First-principles data

* NiFI, two-dimensional (2D) nanosheet: DFT-PBEsol average nearest-neighbour interatomic distance 2.320 Å, out-of-plane distance between the outermost atoms 2.393 Å, unit-cell edge length a 3.525 Å, F-site bond length averaged over the 3 nearest neighbours 2.192 Å
* GaSn [Imm2], +2% biaxial strain in the (001) plane, other dimensions held: DFT-PBE average nearest-neighbour interatomic distance 2.885 Å, distance from gallium to the closest atom in its first coordination shell 2.783 Å, longest center-to-vertex distance in the Ga coordination polyhedron 3.338 Å
* Ba2ZrPbO6 [Pmmm], on the lattice of Ba2ZrTiO6: DFT-PBE average nearest-neighbour interatomic distance 2.230 Å, Pb-site bond length averaged over the 5 nearest neighbours 2.087 Å
* BaCuNiSb2 [I-4m2], on the lattice of BaCuNiAs2: DFT-PBE average nearest-neighbour interatomic distance 2.679 Å, Sb-site bond length averaged over the 4 nearest neighbours 2.506 Å
* IrCu<sub>3</sub> [R-3m], on the lattice of IrCo3: DFT-PBE average nearest-neighbour interatomic distance 2.517 Å, Cu-site bond length averaged over the 12 nearest neighbours 2.570 Å
* Cu<sub>2</sub>Zn<sub>3</sub>O<sub>5</sub> [R3m], on the lattice of Cd2Zn3O5: DFT-PBE average nearest-neighbour interatomic distance 2.073 Å, Cu-site bond length averaged over the 4 nearest neighbours 2.089 Å
* NiO, two-dimensional (2D) nanosheet: DFT-PBE average nearest-neighbour interatomic distance 1.916 Å, out-of-plane distance between the outermost atoms 0.000 Å, unit-cell edge length a 2.709 Å, Ni-site bond length averaged over the 4 nearest neighbours 1.916 Å
* ReSeTe, sheet: DFT-PBE average nearest-neighbour interatomic distance 2.581 Å, out-of-plane distance between the outermost atoms 3.666 Å, unit-cell edge length a 3.276 Å, b 6.174 Å, Re-site bond length averaged over the 6 nearest neighbours 2.641 Å
* SnGeSi<sub>2</sub>O<sub>8</sub> [Cmm2], +1.6% biaxial strain in the (100) plane, other dimensions held: DFT-PBEsol average nearest-neighbour interatomic distance 1.834 Å, distance from tin to the closest atom in its first coordination shell 2.033 Å, longest center-to-vertex distance in the Sn coordination polyhedron 2.060 Å
* NbW<sub>2</sub>MoSi<sub>8</sub> [P2/m], +2.25% biaxial strain in the (010) plane, other dimensions held: DFT (LDA) average nearest-neighbour interatomic distance 2.636 Å, distance from molybdenum to the closest atom in its first coordination shell 2.635 Å, longest center-to-vertex distance in the Mo coordination polyhedron 2.692 Å
* BaSrTi<sub>2</sub>O<sub>6</sub> [Fm-3m], -4.5% uniaxial strain along [111], other dimensions held: DFT-PBEsol average nearest-neighbour interatomic distance 2.095 Å, distance from strontium to the closest atom in its first coordination shell 2.705 Å, longest center-to-vertex distance in the Sr coordination polyhedron 2.788 Å
* GaAs [Fm-3m], on the lattice of InAs: DFT-PBE average nearest-neighbour interatomic distance 2.875 Å, Ga-site bond length averaged over the 6 nearest neighbours 2.875 Å
* brookite (TiO<sub>2</sub>), +2.4% biaxial strain in the (001) plane, other dimensions held: DFT-PBEsol average nearest-neighbour interatomic distance 1.906 Å, distance from oxygen to the closest atom in its first coordination shell 1.884 Å, longest center-to-vertex distance in the O coordination polyhedron 2.086 Å
* Nb<sub>3</sub>V<sub>2</sub>N<sub>5</sub> [I4/mmm], -1.5% biaxial strain in the (001) plane, other dimensions held: DFT-PBEsol average nearest-neighbour interatomic distance 2.084 Å, distance from niobium to the closest atom in its first coordination shell 2.108 Å, longest center-to-vertex distance in the Nb coordination polyhedron 2.253 Å
* GaAlP2 [P3m1], on the lattice of GaAlAs2: DFT-PBEsol average nearest-neighbour interatomic distance 2.450 Å, P-site bond length averaged over the 4 nearest neighbours 2.455 Å
* PtNi<sub>3</sub>Ge<sub>4</sub> [Pm], on the lattice of PtNi3Si4: DFT-PBEsol average nearest-neighbour interatomic distance 2.306 Å, mean first-shell distance ⟨R⟩ for the Ge site 2.453 Å
* GeSiO<sub>4</sub> [I-4m2], on the lattice of SnSiO4: DFT-PBEsol average nearest-neighbour interatomic distance 1.876 Å, Ge-site bond length averaged over the 6 nearest neighbours 1.963 Å
* Hg2PH [R3m], on the lattice of Hg2PF: DFT-PBEsol average nearest-neighbour interatomic distance 2.163 Å, H-site bond length averaged over the 4 nearest neighbours 2.401 Å
* K<sub>3</sub>W<sub>4</sub>O<sub>12</sub> [Im-3m], +2% uniaxial strain along [001], other dimensions held: DFT-PBEsol average nearest-neighbour interatomic distance 2.078 Å, distance from oxygen to the closest atom in its first coordination shell 1.943 Å, longest center-to-vertex distance in the O coordination polyhedron 1.982 Å
* Sr<sub>2</sub>HfPbO<sub>6</sub> [P4/mmm], on the lattice of Sr2TiPbO6: DFT-PBE average nearest-neighbour interatomic distance 2.212 Å, Hf-site bond length averaged over the 6 nearest neighbours 2.044 Å
* CrPSe<sub>4</sub>, two-dimensional (2D) nanosheet, +1.5% biaxial strain in its plane: DFT-PBEsol average nearest-neighbour interatomic distance 2.273 Å, out-of-plane distance between the outermost atoms 3.738 Å, distance from phosphorus to the closest atom in its first coordination shell 2.200 Å, longest center-to-vertex distance in the P coordination polyhedron 2.292 Å
* BePb2S2Se [P3m1], on the lattice of BeCd2S2Se: DFT (r2SCAN) average nearest-neighbour interatomic distance 2.350 Å, Pb-site bond length averaged over the 4 nearest neighbours 2.654 Å
* RbGa<sub>3</sub> [I-4m2], +2.4% biaxial strain in the (100) plane, other dimensions held: DFT-PBE average nearest-neighbour interatomic distance 2.894 Å, distance from gallium to the closest atom in its first coordination shell 2.526 Å, longest center-to-vertex distance in the Ga coordination polyhedron 2.921 Å
* WMoS<sub>2</sub>Te<sub>2</sub> [P-6m2], +2.25% shear strain between [11-20] and [0001]: PBE+D3(BJ) average nearest-neighbour interatomic distance 2.564 Å, distance from tellurium to the closest atom in its first coordination shell 2.687 Å, longest center-to-vertex distance in the Te coordination polyhedron 2.692 Å
* Mg<sub>3</sub>Zn<sub>5</sub>S<sub>8</sub> [Pm], +2% biaxial strain in the (100) plane, other dimensions held: DFT (r2SCAN) average nearest-neighbour interatomic distance 2.382 Å, distance from zinc to the closest atom in its first coordination shell 2.350 Å, longest center-to-vertex distance in the Zn coordination polyhedron 2.403 Å
* BaAg<sub>2</sub>SnSe<sub>4</sub> [I222], +3% uniaxial strain along [001], other dimensions held: DFT-PBE average nearest-neighbour interatomic distance 2.685 Å, distance from silver to the closest atom in its first coordination shell 2.563 Å, longest center-to-vertex distance in the Ag coordination polyhedron 2.563 Å
* SnMoS<sub>4</sub> [P-6m2], on the lattice of TiMoS4: PBE+D3(BJ) average nearest-neighbour interatomic distance 2.458 Å, Sn-site bond length averaged over the 6 nearest neighbours 2.504 Å
* Hf<sub>4</sub>ZrSe<sub>10</sub> [P-3m1], -2.4% biaxial strain in the (0001) plane, other dimensions held: r²SCAN+D3(BJ) average nearest-neighbour interatomic distance 2.647 Å, distance from selenium to the closest atom in its first coordination shell 2.643 Å, longest center-to-vertex distance in the Se coordination polyhedron 2.663 Å
* NaAgO<sub>2</sub> [C2/m], +3% shear strain between [010] and [100]: DFT-PBEsol average nearest-neighbour interatomic distance 2.096 Å, distance from sodium to the closest atom in its first coordination shell 2.383 Å, longest center-to-vertex distance in the Na coordination polyhedron 2.437 Å
* TiVMo2N4 [P-6m2], +1.5% shear strain between [11-20] and [0001]: DFT-PBEsol average nearest-neighbour interatomic distance 2.099 Å, distance from titanium to the closest atom in its first coordination shell 2.137 Å, longest center-to-vertex distance in the Ti coordination polyhedron 2.169 Å
* MoS<sub>2</sub>, two-dimensional (2D) nanosheet, -2.4% biaxial strain in its plane: DFT-PBEsol average nearest-neighbour interatomic distance 2.376 Å, out-of-plane distance between the outermost atoms 3.172 Å, distance from sulfur to the closest atom in its first coordination shell 2.376 Å, longest center-to-vertex distance in the S coordination polyhedron 2.376 Å
* Ge<sub>4</sub>SSe<sub>2</sub>Te [Pm], +2.25% shear strain between [100] and [010]: rev-vdW-DF2 average nearest-neighbour interatomic distance 2.556 Å, distance from selenium to the closest atom in its first coordination shell 2.579 Å, longest center-to-vertex distance in the Se coordination polyhedron 2.623 Å